intermetallic W₂Mo, (001)-oriented slab, thickness ~14 Å, Nb replacing the outermost W atoms; PBE; electron work function: 3.90 eV
titanium molybdenum nitride TiMoN (space group I4₁md); r2SCAN; volume per atom: 12.0 A^3/atom